Formula	Space group	Case	Functional	Remark	Result
amorphous ternary oxide containing indium and gallium in a mole ratio of 1 to 5	-	O atom (bonded to 3 Ga; 1.75 Å from the defect) at an O vacancy holding two H (charge +2; as one H on metal and a hydroxyl; the missing O was bonded to 3 Ga; nearest metals Ga at 1.9 Å, Ga at 2.2 Å, Ga at 2.3 Å, In at 3.5 Å and Ga at 3.7 Å)	r2SCAN meta-GGA	such values missed their lab check; a learned potential made the glass	¹⁷O C_Q 5.59 MHz; quadrupolar asymmetry 0.21
amorphous In2O3	-	O atom (bonded to 4 In; 2.59 Å from the defect) at an O vacancy (charge 0; the missing O was bonded to 4 In; nearest metals In at 1.7 Å, In at 2.0 Å, In at 2.3 Å, In at 2.7 Å and In at 3.4 Å)	r2SCAN meta-GGA	such values missed their lab check; a learned potential made the glass	¹⁷O C_Q 4.18 MHz; quadrupolar asymmetry 0.44
transition state of the gas-phase abstraction Ir(EtCp)(CO)2 + OH → Ir(cyclo[C(CH2CH2)CHCHCHCH])(CO)2 + H2O	-	doublet path	ωB97X-D3(BJ)	-	absolute value of the imaginary frequency 1232 cm^-1; Hirshfeld charge of the first reactant fragment 0.16 e; spin density summed over the first reactant's atoms 0.40
AlCl3 adsorbed on Al-terminated RuAl(100) precovered with 2.5 Me-amd per nm²	-	1.61 nm² cell, Me-amd: N,N'-dimethylacetamidinate	optB88-vdW//rev-vdW-DF2	the same calculation in rev-vdW-DF2 missed its lab check on clean surfaces; the layer rearranges into a higher form than its reference, and a lower one may exist; the clean surface's cell may differ in width	change in E_ads with respect to the pristine surface (positive = less strongly bound) 0.05 eV
P4mm PbTiO3(001) ferroelectric capacitor with RuO2-terminated SrRuO3(001) top and bottom electrodes in short circuit	-	17 cation planes thick, ending in PbO, cubic perovskite SrRuO3 strained to fit the film, abrupt single-domain model, with La in place of all the outermost cations at its top interface, polarized away from the top interface, at the interface that the polarization points away from	r2SCAN+rVV10	not checked against measurements	areal density of contacts between lanthanum in the film and ruthenium in the electrode 26.6 per nm²; length of the shortest contact between lanthanum in the film and ruthenium in the electrode 3.43 Å; average La(film)–Ru(electrode) contact distance 3.43 Å; areal density of contacts between lanthanum in the film and strontium in the electrode 6.6 per nm²; length of the shortest contact between lanthanum in the film and strontium in the electrode 4.10 Å; average La(film)–Sr(electrode) contact distance 4.10 Å
interstitial O atom in the vicinity of the a-SiO2/a-InGaZnO4 interface	-	5.7 Å into the amorphous InGaZnO4 from interface 1, bonded to 1 In + 1 O + 1 Zn at charge +2, bonded to 2 Ga + 1 In + 1 Zn at charge -2	HISS	one site in one model; a metastable level in HSE06; not converged with the cell's size; an unsure charge correction; its depth differs with its charge; the same calculation in HSE06 missed its lab check	E_t − E_v (+2/+1), a-InGaZnO4 2.02 eV
amorphous ternary oxide containing gallium and zinc in a mole ratio of 2 to 1	-	Ga atom (neighbours O at 1.84, 1.88 and 1.94 Å; H at 1.60 Å; nearest metal Ga at 2.86 Å; 1.6 Å from the defect) at an O vacancy holding two H (charge 0; as two H on metals; the missing O was bonded to 2 Ga and 1 Zn; nearest metals Ga at 2.0 Å, Zn at 2.0 Å, Ga at 2.3 Å, Ga at 3.2 Å and Ga at 3.2 Å)	LAK on r2SCAN geometries	such values missed their lab check; a learned potential made the glass	nuclear quadrupole coupling constant C_Q of ⁷¹Ga -16.8 MHz; quadrupolar asymmetry 0.55
diffusion of the Ti vacancy along the Σ17 (410)[001] symmetric tilt grain boundary in rock-salt TiN	-	-	RPBE	not checked against measurements	activation energy for migration along [001] 2.84 eV; activation energy for migration along [1-40] 3.55 eV; migration barrier along the easiest direction, referenced to bulk -0.69 eV; migration barrier in the easiest direction minus the bulk's, plus the segregation energy -1.23 eV
Ta at the Σ13 (431)[-111] symmetric tilt grain boundary in fcc Cu	-	substituting for Cu, 3.07 solute atoms per nm²	r2SCAN meta-GGA	-	shortest tantalum-copper distance 2.58 Å; tantalum solute charge by Bader partitioning 1.25 e; expansion normal to the boundary relative to the clean boundary 0.08 Å
decomposition of SiHF3* into SiHF2* and F* over the Mo/Si-terminated (110) facet of MoSi2 in its tetragonal phase	-	-	rev-vdW-DF2	it probably has a faster way to split	TS F···Si distance (bond cleavage) 2.98 Å; imaginary frequency of the transition state (magnitude, rigid slab) 14 cm^-1; net Bader charge of the adsorbate at the transition state -1.00 e; ZPE difference between transition state and initial state -0.04 eV
Si(111), with one F on each top Si atom	-	C atom (bonded to H and 2 C; one of 3 alike) of intact adsorbed pyridine, coverage 0.87 per nm²	r2SCAN ΔSCF on r2SCAN+rVV10 geometries	an idealized termination; less sure, as electrons probably drifted into a level that the hole pulls down	C 1s binding energy (referenced to the vacuum level of the adsorbate-free surface, calibrated to one measured line) 291.90 eV
Ge(111), with one H on each top Ge atom	-	etch step (*Ge)SiH2(OH) + H(g) → *Ge• + SiH3(OH)(g) (H• breaking the last Si-Ge back bond, from the Si side), 1.25 nm² cell	HSE06-D3(BJ)//r2SCAN+rVV10	this method missed its lab check on barriers; no saddle was found; semilocal DFT tends to lower or remove radicals' barriers	overall energy barrier, desorption included (largest energy rise from any state to any later state) 0.35 eV
O segregated at the Σ5 (210)[001] symmetric tilt grain boundary in fcc Au	-	one solute atom per 0.76 nm²	RPBE	the same calculation in r2SCAN missed its lab check	solute binding energy at the most stable site relative to an interstitial site in bulk Au, negative if bound -0.50 eV
SiO2(101) (α-cristobalite, 4.9 single silanols/nm²)	-	band of the bend of CH bonded to two C and Hf (the highest in wavenumber of 4 such; 2 modes per cell) at the reacting site after the step O-H* + Hf(MeCp)2Me(OMe) → O-Hf(MeCp)2Me* + MeOH, 1.6 nm² cell	r2SCAN+rVV10	such values missed their lab check in r2SCAN+rVV10; the product may have lower forms	lowest harmonic frequency in the band 1255 cm^-1; max. harmonic freq. in the band 1259 cm^-1
wurtzite gallium mononitride	P6_3mc	Sc-N pair (Sc_{Ga}–N_{i}), net spin 1 μB at charge +2 and 2 μB at charge +1	r2SCAN meta-GGA	one charge would lose its carrier to a band; from an extrapolated curve; such values missed their lab check	Franck–Condon relaxation energy in charge state +2 after a vertical transition from charge state +1 0.74 eV; electron–phonon coupling strength (Huang–Rhys factor) in charge state +2, from the geometry of charge state +1 17
alpha-germanium(II) selenide	-	Sn-for-Se substitution (SnSe)	DD-RSH-CAM	-	charge-state transition level (0/2+) referenced to the VBM 0.33 eV; charge-state transition level (0/2+) under the CBM 0.98 eV
reaction Al(N(CH3)2)2(acac)* → Al(N(CH3)2)(acac)* + N(CH3)2* on Al-terminated NiAl(100)	-	acac: acetylacetonate	r2SCAN+rVV10//rev-vdW-DF2	the same calculation in rev-vdW-DF2 missed its lab check	activation energy from the adsorbed reactant 0.65 eV; E_TS relative to the gas-phase reactant -3.82 eV
clean monoclinic ZrO2(001)	-	ordered monolayer of the sulfonic acid C6H6O3S (R-SO3H → RSO3* + H*, R = phenyl, H* on a surface anion), 2.48 molecules per nm², 2 per cell	optB88-vdW on rev-vdW-DF2 geometries	this kind of calculation missed its lab check; such changes were mostly too negative; the surface may rebuild to a lower form; includes a rearrangement of the surface	WF shift vs. uncoated substrate (flat-band vacuum-level step) -0.96 eV
hydroxylated anatase TiO2(001) slab with 4.7 terminally bound OH per nm² of surface	-	Ti atom (in C4H11O3Ti; bonded to 3 O, and to 2 O of the surface) of the adsorbed product of the step O-Ti(OEt)3* + H2O → O-Ti(OH)(OEt)2* + EtOH (earlier: Ti(OEt)4 monomer binds at O-H and loses OEt as EtOH), coverage 0.78 per nm²	r2SCAN ΔSCF on r2SCAN+rVV10 geometries	not checked against measurements; the real surface's full reconstruction is left out; the product may have lower forms; less sure for a transition metal in a compound	core-level Ti 2p3/2 binding-energy shift (relative to Ti bonded to 4 O in gaseous Ti(OEt)4) 0.38 eV; initial-state part of the Ti 2p3/2 shift (relative to Ti bonded to 4 O in gaseous Ti(OEt)4) 1.53 eV; final-state (screening) part of the Ti 2p3/2 shift (relative to Ti bonded to 4 O in gaseous Ti(OEt)4) -1.15 eV
interstitial O near the interface of HfO2 on Si(001)	-	0.7 Å into the Si from interface 1, the upper (001) face of Si against HfO2, bonded to 2 Si at charge 0, bonded to 1 Hf + 2 Si at charge -2	HSE06 hybrid DFT	one site in one model; not converged with the cell's size; this method missed its lab check	effective Hubbard correlation energy U of the defect at charge -1 -2.06 eV
(110) face of tungsten, initially clean, with 14.2 F per nm² added	-	one impact of a neutral 15 eV Ar atom, incident along the normal, aimed at a point 0.1 Å from the middle of the widest gap between the top atoms, on a line that passes 1.92 Å from F 1.6 Å above the top and 1.74 Å from F 1.2 Å above the top, slab at 0 K	r2SCAN molecular dynamics	one trajectory, not a mean	final E_k(remaining atoms) at t = 180 fs 3.85 eV; final ΔE_pot (t = 180 fs) 5.39 eV; heat carried away to the surrounding material via damping during the entire 180 fs simulation 0.55 eV
the gas-phase reaction Hf(MeCp)2(CH3)2 + cyclo[OSiH2OSiH2OSiH2] → Hf(OSiH2OSiH2OSiH2(cyclo[C(CH3)CHCHCHCH]))(MeCp)(CH3)2	-	second reactant: a molecular model of a siloxane ring of three Si; surface modeled: silica	r2SCAN-D4//ωB97X-D3(BJ)	not checked against measurements	enthalpy change from reactants to products at 298 K 52.5 kJ mol⁻¹
*(CH3)2NNH2 → *CH3N(CH2)NH2 + *H on CH2CHCH2*-precovered Rh(111), 3.0 CH2CHCH2* nm⁻²	-	1.01 nm² cell	harmonic transition-state theory on optB88-vdW//rev-vdW-DF2	the same calculation in rev-vdW-DF2 missed its lab check on clean surfaces' barriers; the barrier may be too high, as the path starts above the reactants' lowest state; the layer rearranges into a higher form than its reference, and a lower one may exist; any barrier to entering the layer is left out; may be too fast, as any rise to the separated fragments isn't counted	common logarithm of the reaction probability per surface collision from the gas phase at 300 °C, layer blocking not included -5.2
amorphous In-Ga-Zn-O (In:Ga:Zn = 10:1:1)	-	O atom (bonded to 3 In; 3.73 Å from the defect) at an O vacancy holding two H (charge +2; as one H on metal and a hydroxyl; the missing O was bonded to 3 In and 1 Ga; nearest metals Ga at 1.8 Å, In at 2.2 Å, In at 2.5 Å, In at 2.8 Å and In at 3.6 Å)	HSE06 on r2SCAN geometries	such values missed their lab check; a learned potential made the glass; includes a lasting rearrangement of the glass	¹⁷O C_Q 6.07 MHz
InGaAs2	-	recoiling In atom, CuAu-ordered zinc blende structure, bonded to 4 As, 144-atom cell at 0 K, kicked along [-0.48 -0.73 1], 14° from pointing at a bonded neighbour, on a line that passes 0.6 Å from the As atom 2.5 Å ahead, one trajectory after a recoil of 10.9 eV	HSE06 on r2SCAN geometries	not checked against measurements	stored energy of the relaxed damage 5.20 eV
one Ca atom on free-standing single-layer 1H-MoS2 with a lone substitutional Re on one Mo position	-	-	HSE06+rVV10 on r2SCAN+rVV10 geometries	the same calculation in r2SCAN+rVV10 missed its lab check	binding energy at the most stable site, relative to the free atom (positive = bound) 1.96 eV; energy at the top of the pass-through barrier, relative to the atom far from the sheet 3.47 eV; energy of the most strongly bound site measured from the adatom state on the pristine sheet -0.42 eV; energy difference between the penetration transition state and an adatom on the pristine sheet, positive if the transition state is higher 5.02 eV
the gas-phase protolysis Pt(CH3)2(cod) + CH3CH(CH3)OH → Pt(CH3CH(CH3)O)(CH3)(cod) + CH4	-	cod: 1,5-cyclooctadiene	ωB97M-V//ωB97X-D3(BJ)	-	Eckart tunnelling factor κ at 100 °C for the highest TS 4.7; Eckart tunnelling factor κ at 200 °C for the highest TS 2.4; Eckart tunnelling factor κ at 300 °C for the highest TS 1.7; Eckart tunnelling factor κ at 400 °C for the highest TS 1.5
free pair of neutral lutetium and lead atoms	-	lowest electronic state found, relative to the separate atoms	scalar-relativistic Hartree-Fock	not checked against measurements	interaction energy at a separation of 1 Å 333.9 eV; interaction energy at a separation of 1.1 Å 215.9 eV
Pt/Al(100), single adatom at a close-packed step	-	-	RPBE	the same calculation in r2SCAN+rVV10 missed its lab check on barriers	terrace hopping barrier, upper terrace 0.024 eV; diffusion barrier for hopping along the lower step edge 0.664 eV; descent saddle-point energy for the hop mechanism, relative to the upper-edge adsorption site 1.602 eV; ES barrier for descent by hopping, E_saddle(step) − E_saddle(terrace) -0.169 eV; E_ex for descent of the step (from the upper edge) 0.402 eV; Ehrlich–Schwöbel barrier via atomic exchange (saddle-point energy at the step minus that on the terrace) -1.369 eV
OH⁻ cleavage of the Si-O bond in SiH2(GeH3)-OH, a cluster model of SiGe, in aqueous solution	-	3 further explicit waters, etchant at 1 mol/L, associative path	DLPNO-CCSD(T)/CBS//B3LYP-D4 plus ωB97M-V/SMD solvation	this method missed its lab check; the change with temperature is unreliable	decadic logarithm of the Eyring–Polanyi rate per bond in s⁻¹ at 80 °C with etchant at 1 mol dm⁻³ 2.9
amorphous In-Ga-Zn-O (In:Ga:Zn = 2:3:1)	-	O atom (bonded to 1 In, 1 Ga and 2 Zn; 3.90 Å from the defect) at interstitial H (charge -1; as a hydroxyl; nearest metals Ga at 2.6 Å, Ga at 2.6 Å, Ga at 2.8 Å, Ga at 3.4 Å and Zn at 3.4 Å)	r2SCAN meta-GGA	such values missed their lab check; a learned potential made the glass; it may ionize in a larger cell; metals trap two of the electrons, and in HSE06 such forms are almost never as stable as charge +1	¹⁷O C_Q -1.07 MHz; quadrupolar asymmetry 0.59
tantalum(III) nitride	P-6m2	Bi-for-Ta substitution (BiTa), rich limits set by the pure elements or spontaneous vacancies, ignoring other compounds	optB86b-vdW on r2SCAN geometries	not checked against measurements	Bi impurity formation energy in the Ta-rich limit, referenced to bulk Bi 6.97 eV; Bi impurity formation energy in the N-rich limit, referenced to bulk Bi 4.30 eV